{"formula": "amorphous SiO2 with 4.1 OH per nm²", "case": "reaction [C2F3O2]* + MoCl5 → Cl* + [C2F3O2]MoCl4 at a full inhibitor layer of CF3COOH (bound by CF3COOH + OH* → C2O2F3* + H2O; 3.4 per nm²), less one molecule per cell,, 1.45 nm² cell", "xc": "r2SCAN+rVV10", "remark": "not checked against measurements; one patch of a glass that a learned potential made; the slab has a lower form", "transition-state energy (relative to the separated reactants) [eV]": 1.27, "activation barrier (from the adsorbed state) [eV]": 2.00, "reaction energy (from the separated reactants to the adsorbed products) [eV]": -0.12, "reaction energy (from the separated reactants to the separated products) [eV]": 0.18}